crystal  space group  functional  shortest P–neighbor distance in the first coordination shell [Å]  maximum first-shell bond length around phosphorus [Å]
Ga6PAs2Sb3  Pm  GGA-PBEsol  2.349  2.466
monoclinic NiP2  C2/c  GGA-PBEsol  2.179  2.226
TaPO5  #15  r²SCAN  1.519  1.536
MoWTaP3  #8  GGA-PBE  2.462  2.513
Sc5N4P  #12  GGA-PBE  2.547  2.560
AlGaNP  #8  r²SCAN  2.229  2.380